{"compound": "amorphous In-Ga-Zn oxide (In:Ga:Zn = 1:1:4)", "system": "Ga atom (neighbours O at 1.83, 1.84 and 1.84 Å; H at 1.65 Å; nearest metal Zn at 2.88 Å; 1.65 Å from the defect) at an O vacancy holding one H (charge -1; as H on metal; the missing O was bonded to 1 Ga and 2 Zn; nearest metals Ga at 1.9 Å, Zn at 2.0 Å, Zn at 2.5 Å, Zn at 3.5 Å and Zn at 3.6 Å)", "method": "r2SCAN meta-GGA", "remark": "such values missed their lab check; a learned potential made the glass; metals trap two of the electrons, and in HSE06 such forms are almost never as stable as charge +1; includes a lasting rearrangement of the glass", "⁷¹Ga quadrupole coupling constant (C_Q) [MHz]": 12.7, "η_Q": 0.80}
{"compound": "alpha-quartz silica", "space_group": "#154", "system": "lithium interstitial, charge 0, spin 1/2, about C1 symmetry, nucleus: O with 2 Si at 1.61 to 1.63 Å, 3.29 Å from the atom with the most spin", "method": "r²SCAN on HSE06 geometries", "remark": "this charge is never the stable one; its structure isn't quite that of the measured centre; in a test radical the isotropic part was over 25% off the all-electron value", "¹⁷O A_iso [MHz]": -15.8, "¹⁷O anisotropic hfi parameter (A∥ − a)/2 [MHz]": -2.25}
{"compound": "reaction [Zn(H2O)6]²⁺ + CH3S⁻ ⇌ [Zn(CH3S)(H2O)4]⁺ + 2 H2O in aqueous solution", "system": "ligand, in any protonation state: methanethiolate", "method": "ωB97M-V/C-PCM//B3LYP-D4 with no outer waters", "remark": "the same calculation in ωB97M-V/SMD missed its lab check", "log10 of the association constant at 25 °C": 12.7}
{"compound": "gaseous In(CF3)3⁺", "system": "doublet, cation of: tris(trifluoromethyl)indium", "method": "ωB97X-D3(BJ)", "In Hirshfeld charge [e]": 0.74, "least positive Hirshfeld charge on one trifluoromethyl ligand [e]": 0.00, "most positive Hirshfeld charge on one trifluoromethyl ligand [e]": 0.26, "Hirshfeld spin population on the In atom": 0.12, "lowest Hirshfeld spin population on one trifluoromethyl ligand": 0.04, "highest Hirshfeld spin population on one trifluoromethyl ligand": 0.80}
{"compound": "gas-phase dissociative ionization e⁻ + BH(OMe) → B(OMe)⁺ + H + 2 e⁻", "method": "CCSD(T)//ωB97X-D3(BJ)", "remark": "not checked against measurements", "0 K thermochemical limit for the reaction [eV]": 11.32}
{"compound": "non-crystalline In-Zn oxide of metal composition In:Zn = 1:3", "system": "O atom (bonded to 3 In and 1 Zn at 1.99 to 2.36 Å), defect-free, melt-quenched sample 4", "method": "HSE06 on r²SCAN geometries", "remark": "such values missed their lab check; a learned potential made the glass; the sign means little, as η is near 1", "C_Q(¹⁷O) [MHz]": -2.08}
{"compound": "fcc copper", "system": "substitutional magnesium impurity", "method": "GGA-PBEsol", "remark": "this method missed its lab check", "Ω_rel [Å³]": 5.4, "dE_f/dε for biaxial strain in the (111) plane, tension positive [meV/%]": -72, "slope of defect formation energy vs. axial tensile strain, uniaxial stress in the [100] direction [meV/%]": -10}
{"compound": "H-terminated Si(001)-(2×1)", "system": "reaction SiH4(g) + H* → SiH3* + H2(g) (exchange with a surface group; the molecule's Si atom gives one of its own H atoms to the leaving group, and takes the surface's) at a surface Si atom, lateral cell area of 2.36 nm²", "method": "r²SCAN+rVV10", "Si-Si bond length of the newly formed bond in the product [angstrom]": 2.34, "d(Si-H) of the new bond, product [angstrom]": 1.49}